DFT results

Q: What does DFT (PBEsol) give for a single tungsten adatom at an A-type step, with its square microfacet, on Pd(111) (remark: the adatom is metastable, as it's lower once it enters or rearranges the surface)?
A: The closest Pd contact distance at the base of the step is 2.37 Å, the Bader atomic charge at the step foot is 1.02 e and the magnitude of the Hirshfeld spin moment at the step's foot is 0.00 μ_B.